non-crystalline HfO2-Sc2O3-La2O3 (molar ratio 65.8:23.5:10.7) by r²SCAN+rVV10 (remark: a learned potential made the glass) => electronic contribution to the dielectric constant 4.31, zero-frequency dielectric constant 21.3
amorphous Ge14Te78Se8 by r²SCAN+rVV10 (remark: a learned potential made the glass; its conductivities tend to be high) => Cahill–Pohl κ_min at room temperature 0.22 W/m·K, glass-limit thermal conductivity from Cahill's formula for T ≫ Θ_D 0.23 W/m·K, longitudinal wave velocity 2.13 km s⁻¹, shear sound velocity 1.15 km s⁻¹